DFT results

We ran rev-vdW-DF2 on P in place of one Rh atom 0.7 Å below the stepped Rh(211) surface and found that its height of P above the clean surface's top atoms is -0.92 Å, its displacement of P from the lattice site is 0.21 Å, its distance from P to the nearest Rh is 2.44 Å, its Bader charge of P is 0.01 e and its largest displacement of a host atom is 0.25 Å. We ran rev-vdW-DF2 on the P_Pt defect 4.0 Å beneath the Si-terminated (011) surface of PtSi (indices refer to a cell with b < a < c) and found that its height of P above the clean surface's top atoms is -4.01 Å, its displacement of P from the lattice site is 0.58 Å, its distance from P to the nearest Si is 2.25 Å, its distance from P to the nearest Pt is 2.50 Å, its Bader charge of P is -1.08 e and its largest displacement of a host atom is 0.33 Å. We ran rev-vdW-DF2 on subsurface interstitial P under the Al-terminated γ-TiAl(110) surface (indices of the four-atom cell, 1.5 P atoms/nm², most stable site 2.15 to 5 Å deep) (remark: metastable, as a structure with a displaced host atom lies over 1 eV lower) and found that its height of P above the clean surface's top atoms is -5.39 Å, its distance from P to the nearest Ti is 2.26 Å, its distance from P to the nearest Al is 2.29 Å and its Bader charge of P is -2.23 e. We ran rev-vdW-DF2 on P in place of one Al atom 4.2 Å below the Al/Ni-terminated NiAl(110) surface and found that its height of P above the clean surface's top atoms is -4.19 Å, its displacement of P from the lattice site is 0.02 Å, its distance from P to the nearest Ni is 2.35 Å, its Bader charge of P is -0.43 e and its largest displacement of a host atom is 0.15 Å. We ran rev-vdW-DF2 on phosphorus incorporated substitutionally at one site in the highest atomic plane of the stepped iridium (211) surface and found that its height of P above the clean surface's top atoms is -0.17 Å, its displacement of P from the lattice site is 0.21 Å, its distance from P to the nearest Ir is 2.47 Å, its Bader charge of P is 0.04 e and its largest displacement of a host atom is 0.11 Å. We ran rev-vdW-DF2 on substitutional P at a lattice site 0.8 Å below the stepped Ru(10-15) surface and found that its height of P above the clean surface's top atoms is -0.84 Å, its displacement of P from the lattice site is 0.15 Å, its distance from P to the nearest Ru is 2.46 Å, its Bader charge of P is -0.26 e and its largest displacement of a host atom is 0.15 Å. When substitutional P at a site 2.5 Å below the Cu(110) surface is calculated with rev-vdW-DF2, the height of P above the clean surface's top atoms is -2.54 Å, the displacement of P from the lattice site is 0.07 Å, the distance from P to the nearest Cu is 2.48 Å, the Bader charge of P is -0.42 e and the largest displacement of a host atom is 0.06 Å. We ran rev-vdW-DF2 on P in place of one N atom 4.3 Å below the TiN(100) surface and found that its height of P above the clean surface's top atoms is -4.24 Å, its displacement of P from the lattice site is 0.06 Å, its distance from P to the nearest Ti is 2.27 Å, its Bader charge of P is -1.30 e and its largest displacement of a host atom is 0.24 Å.